Computed values

rock-salt CaO (Fm-3m), Sc substituting for Ca, 6.25% Sc by DFT-r2SCAN (remark: doubtful: the moment doesn't fit the electron count, so bands are partly filled on this k-mesh) → net spin magnetisation per cell 0.778 μ_B, largest local spin magnetic moment μ_spin 0.148 μ_B
BaPd2Al (Pmmn) by DFT-PBEsol → formation enthalpy -0.69 eV atom⁻¹
NaSnBr3 (Cmc21), sheet, 2 layers by r2SCAN+rVV10 → me* 0.41 mₑ
Cs2MnF2Cl4 (I4/mmm), H_i[0] defect, supercell size: 36 atoms by optPBE-vdW → net spin magnetisation per cell 13 μ_B, largest local spin magnetic moment μ_spin 2.887 μ_B
Cs2AgBiBr6 (I4/mmm), Te substituting for Br, 1 in 18 by MACE-MPA-0 (machine-learned potential) → substitution energy E_sub 2.16 eV
Sn2Ge3Se2Te3 (R3m), (11-20) face, d_slab = 4.2 Å by DFT-HSE06 → theoretical band gap Eg 1.41 eV
intermetallic BaCd2 (Imma) by HSE12 → mean density of states in a window of roughly ±0.2 eV centred on EF 0.564 states/eV per atom
strontium yttrium fluoride (SrY2F8) (C2/m) by DFT-r2SCAN → onset of the high-absorption region (α ≥ 10/μm) 9.098 eV, reflectance at 589 nm 4.686 %, index of refraction at 589 nm 1.553, imaginary part of the refractive index at 589 nm 0.000, index of refraction at 193 nm 1.676, imaginary part of the refractive index at 193 nm 0.000
Ag4CuIn (P4/mmm) by optPBE-vdW (remark: doubtful: it includes the strain energy of another functional's geometry) → formation enthalpy 0.06 eV atom⁻¹
intermetallic Sr2In3 (Fdd2), V_Sr[0] defect, supercell of 30 atoms, under indium-rich conditions by r2SCAN+SOC (remark: doubtful: it includes the strain energy of another functional's geometry) → formation energy E_f 1.20 eV
intermetallic ScHfIrCu (F-43m), (110) face, d_slab = 11.4 Å by DFT-HSE06 → theoretical band gap Eg 0.00 eV
intermetallic Zr2MoFe3 (R-3m), Ti_Zr defect, 1 out of 12 by DFT-PBEsol (remark: doubtful: it relaxed to a cell whose proportions differ from the given one's by over 8%) → mean density of states in a window of roughly ±0.4 eV centred on EF 1.019 states/eV per atom, net spin magnetisation per cell 0.006 μ_B, largest local spin magnetic moment μ_spin 1.144 μ_B
Zr4NbGa3 (I4/mcm), Ta substituting for Zr, 12.5% Ta by DFT (LDA) → mean density of states in a window of roughly ±0.4 eV centred on EF 0.926 states/eV per atom
MgCN2 (R-3m), (10-10) surface, 5.6 Å film by DFT-HSE06 (remark: doubtful: the cells may differ in a second way, such as a distortion that only some of them made, so their differences needn't come from the stated change) → theoretical Eg (direct) 2.607 eV
LaAuSTe (Pbcm) by r2SCAN+D3(BJ) → theoretical widest DOS gap near the Fermi level EF 0.847 eV, theoretical E_gap (HOMO-LUMO) 0.847 eV
niobium germanide (NbGe) (P213), (001) face, d_slab = 12.7 Å by DFT (LDA) → electron work function 4.38 eV
intermetallic Ti4CuZn, (110) surface slab, ~10 Å thick, outermost Cu replaced by Ni by DFT-r2SCAN → magnetic moment per atom 0.27 μB/atom
RuCuAl6 (P2/m), neutral Cu-on-Ru antisite, 32-atom cell, from the pure elements by DFT-PBEsol → formation energy E_f 0.77 eV
Cs2ReFBr5 (I4mm) by DFT-r2SCAN (remark: not the ground state) → unit cell dimension a 7.590 angstrom, lattice parameter c 10.77 angstrom
barium strontium silver antimonide (BaSrAg2Sb2) (P-3m1), V_Ag[0] defect, 24-atom cell, μi = μi(pure element) by DFT-PBEsol → formation energy E_f 0.63 eV
tin mercury selenide (SnHgSe2) (R3m) by SevenNet-0+D3(BJ) (machine-learned potential) → lowest zone-center optical phonon frequency (negative if imaginary) -35.83 cm⁻¹
intermetallic Sr2Pt4CuAl3 (P-4m2) by DFT-r2SCAN → mean density of states in a window of roughly ±0.4 eV centred on EF 0.414 states/eV per atom
potassium lead tin selenide (K2PbSn2Se4) (C2/m) by DFT-r2SCAN → me* 0.29 mₑ
intermetallic W4Mo5 (I4/mmm), vanadium replacing tungsten, 25% V doping by DFT-r2SCAN → unit cell dimension a 9.413 angstrom, lattice parameter c 3.140 angstrom, mean distance between the dopant and its 8 nearest neighbours 2.704 angstrom, lattice volume change on a per-atom basis -1.907 %
Zr2PdAl (P4/mmm), Hf substituting for Zr, 1 in 16 by v2-sregTM → mean density of states in a window of roughly ±0.4 eV centred on EF 0.765 states/eV per atom
calcium copper tungsten oxide (CaCuW2O8) (P-1), H_i[0] defect, supercell size: 36 atoms by DFT-HSE06 → theoretical E_gap (HOMO-LUMO) 0.534 eV, net spin magnetisation per cell 2 μ_B, largest local spin magnetic moment μ_spin 0.752 μ_B
intermetallic Hf2MoGa5 (I4/mmm), N_i[0] defect, 32-atom cell, μi = μi(pure element) by DFT-HSE06 (remark: doubtful: it includes the strain energy of another functional's geometry) → formation energy E_f 0.49 eV
alpha-Sn (Fd-3m), Hf_Sn defect, 1 out of 32 by DFT-r2SCAN → unit cell dimension a 6.573 angstrom, mean distance between the dopant and its 4 nearest neighbours 2.851 angstrom, lattice volume change on a per-atom basis 0.280 %
PbSnTeS (Pmmm) by MS1 (remark: doubtful: the cell and its end members may not have kept one structure) → E_mix (ref. PbSnS2 and PbSnTe2, both P4/mmm) 76.60 meV per atom
intermetallic YPd6Ga4 (P-6m2), V_Ga[0] defect (9-fold site), 33-atom cell, μi = μi(pure element) by AM05 (remark: doubtful: it includes the strain energy of another functional's geometry) → formation energy E_f 2.57 eV
silver tin chloride (AgSnCl3) (R-3) by LAK (remark: doubtful: it includes the strain energy of another functional's geometry) → formation enthalpy -1.07 eV atom⁻¹
MgW4Ir5 (P4/mmm) by DFT-PBEsol (remark: doubtful) → mean density of states in a window of roughly ±0.4 eV centred on EF 0.581 states/eV per atom